First-principles data

DD-r2SCAN run on monoclinic HfO2 (space group P21/c), Mg on Hf's site, in its lowest form at each charge (remark: not checked against measurements) finished: min eig(P_ij), elastic dipole tensor, q = -2, E_F − E_VBM = 0 (positive for expansion) = -2.6 eV, intermediate principal component of the defect elastic dipole in charge state -2, Fermi energy at the valence-band maximum, positive for a defect that expands the host = 0.9 eV, maximum eigenvalue of the elastic dipole tensor P_ij for q = -2 and E_F = E_VBM (positive = expansive) = 8.3 eV
DD-r2SCAN run on monoclinic Ga₂O₃, Mg–H defect pair (Mg_Ga–Hᵢ), most favourable atomic arrangement for each defect charge (remark: not checked against measurements) finished: algebraically smallest eigenvalue of P_ij, the elastic dipole tensor, in the 0 charge state (positive if the crystal expands) = 1.3 eV, intermediate eigenvalue of the elastic dipole tensor in charge state 0 (positive for lattice expansion) = 5.6 eV, P_1 in the 0 charge state (elastic dipole principal values ordered P_1 ≥ P_2 ≥ P_3, positive for dilatation of the crystal) = 8.2 eV
DD-r2SCAN run on cubic diamond (C), Cu substitutional, most favourable atomic arrangement for each defect charge finished: min eig(P_ij), elastic dipole tensor, q = -1, E_F − E_VBM = 0 (positive for expansion) = 21.7 eV, intermediate principal component of the defect elastic dipole in charge state -1, Fermi energy at the valence-band maximum, positive for a defect that expands the host = 22.1 eV, maximum eigenvalue of the elastic dipole tensor P_ij for q = -1 and E_F = E_VBM (positive = expansive) = 37.3 eV
hybrid DFT (HSE06) run on wurtzite GaN (space group P6₃mc), W on the Ga site, most favourable atomic arrangement for each defect charge (remark: not checked against measurements) finished: min eig(P_ij), elastic dipole tensor, q = +1, E_F − E_VBM = 0 (positive for expansion) = 2.4 eV, intermediate principal component of the defect elastic dipole in charge state +1, Fermi energy at the valence-band maximum, positive for a defect that expands the host = 8.5 eV, maximum eigenvalue of the elastic dipole tensor P_ij for q = +1 and E_F = E_VBM (positive = expansive) = 8.5 eV